Calculated properties

Compound; Case; Functional; Remark; Electronic energy of the product complex relative to the separated reactants [kJ/mol]
the aqueous cleavage of the Si-Si bond of Si(OH)F-Si on an edge of a ten-atom cage cut from silicon and capped with H, as on a (100) face (a cluster model of silicon) by OH⁻ with N(CH3)4⁺; 3 further explicit waters, etchant at 1 mol/L, its parts already together, associative path; ωB97M-V/SMD//B3LYP-D4; this method missed its lab check; -193.2
breaking of the Si-Ge bond in a cluster model of SiGe, Si(GeH₃)(OH)₂-GeH₃, on reaction with F⁻ in the aqueous phase; etchant 1 mol dm⁻³, 1 additional explicit solvent water, associative mechanism; ωB97M-V/SMD//B3LYP-D4; "this method missed its lab check; with so few waters the separated reactants lie too high, so the etchant seems too reactive"; -136.2